Computed values

P on N's site next to a vacancy of N in wurtzite GaN in P63mc was studied in DFT-r2SCAN, where its charge-state transition level (3+/+) referenced to the VBM equals -0.13 eV, its charge-state transition level (+/0) referenced to the VBM equals 2.05 eV and its charge-state transition level (0/-) referenced to the VBM equals 2.28 eV. A vacant Ag site in tetragonal CaAg2O4 in I41/a was studied in r²SCAN with HSE06 band edges, where its charge-state transition level (0/-) referenced to the VBM equals 1.98 eV and its charge-state transition level (0/-) under the CBM equals 0.50 eV. A vacant Sr site in triclinic SrY2Si3O10 in P-1 was studied in r²SCAN with HSE06 band edges, where its charge-state transition level (2+/+) referenced to the VBM equals 0.90 eV, its charge-state transition level (2+/+) under the CBM equals 5.92 eV, its charge-state transition level (-/2-) referenced to the VBM equals 1.86 eV and its charge-state transition level (-/2-) under the CBM equals 4.95 eV. La on the Sr site in trigonal BaSr2O3 in P-3m1 was studied in r²SCAN with HSE06 band edges (remark: further charges may be stable), where its charge-state transition level (+/0) referenced to the VBM equals 4.14 eV and its charge-state transition level (+/0) under the CBM equals 0.01 eV. An O self-interstitial in parawollastonite (CaSiO3) was studied in DFT-HSE06, where its charge-state transition level (-/2-) referenced to the VBM equals 3.42 eV and its charge-state transition level (-/2-) under the CBM equals 3.29 eV. H in an interstitial position in tetragonal CuInGeSe4 in I-4 was studied in DFT-HSE06, where its charge-state transition level (+/-) referenced to the VBM equals 1.35 eV and its charge-state transition level (+/-) under the CBM equals 0.39 eV. N on the Se site in monoclinic Ge3SeS2 in P21/m was studied in DFT-HSE06, where its charge-state transition level (0/-) referenced to the VBM equals 0.02 eV and its charge-state transition level (0/-) under the CBM equals 0.88 eV. Interstitial Hg in MgHg3S4 in P-43m was studied in DFT-HSE06 (remark: further charges may be stable), where its charge-state transition level (2+/+) referenced to the VBM equals 1.34 eV, its charge-state transition level (2+/+) under the CBM equals 0.02 eV, its charge-state transition level (+/0) referenced to the VBM equals 1.37 eV and its charge-state transition level (+/0) under the CBM equals 0.00 eV. F on the S site in tetragonal LaCuOS in P4/nmm was studied in r²SCAN with HSE06 band edges, where its charge-state transition level (+/-) referenced to the VBM equals 1.47 eV and its charge-state transition level (+/-) under the CBM equals 1.42 eV. H in an interstitial position in orthorhombic BaTi4O9 in Pmmn was studied in DFT-HSE06, where its charge-state transition level (+/0) referenced to the VBM equals 3.86 eV, its charge-state transition level (+/0) under the CBM equals 0.58 eV, its charge-state transition level (0/-) referenced to the VBM equals 4.34 eV and its charge-state transition level (0/-) under the CBM equals 0.10 eV. Within DFT-HSE06, Li on the Zn site in ecandrewsite (ZnTiO3) is found to have a charge-state transition level (+/-) referenced to the VBM of 0.86 eV and a charge-state transition level (+/-) under the CBM of 4.02 eV. Within r²SCAN with HSE06 band edges, F on the O site in monoclinic Hf3SnO8 in P2 (site 2e at 0.28 0.21 0.82) is found to have a charge-state transition level (+/-) referenced to the VBM of 4.34 eV and a charge-state transition level (+/-) under the CBM of 1.17 eV.